| compound | space group | method | remark | largest local d moment surviving at long times in the paramagnet [Bohr magnetons] | largest instantaneous d-shell magnetic moment [Bohr magnetons] |
|---|---|---|---|---|---|
| intermetallic MnAg8 | #139 | PBEsol+DMFT | not the ground state | 3.870 | 3.929 |